Computed values

bare RuAl(110), surface Ru atom (bonded to 6 Al and 4 Ru, and to B and Cl of the adsorbate; 0.1 Å above the adsorbate-free surface's top heavy atom; one of 2 alike) beside reacted BCl3 (split into BCl2 (on Ru) and Cl (on Al and Ru)), coverage 1.00 per nm² by RPBE ΔSCF on r²SCAN+rVV10 geometries (remark: its lab check passed, but had no case like this; other products may be lower) -> core-level Ru 3d5/2 binding-energy shift (relative to the substrate's own line) 0.25 eV